{"compound": "Mn5Si3-type Y5Si3", "system": "reaction: uptake_S", "method": "the RPA on a reaction (on r²SCAN's orbitals)", "energy released on reaction with solid S (RPA) [eV per S atom]": 4.17}